Calculated properties

rev-vdW-DF2 run on surface reaction MoCl4* + Si* → MoCl3* + SiCl* on the Si-terminated Mo5Si3(110) surface (remark: this method puts whole depositions too far uphill; a bond is so stretched that an adsorbate may be little more than its pieces) finished: reaction energy (each species adsorbed separately) = -1.21 eV
RPBE//rev-vdW-DF2 run on decomposition of SiH2I2* to SiHI2* + H* over Ni/Si-terminated NiSi(111) in the presence of coadsorbed PF3 (2.6 nm⁻²), A = 1.16 nm² (remark: not checked against measurements; it may split as it lands; an adsorbed state may be short-lived) finished: reaction energy (each species adsorbed separately) = -0.77 eV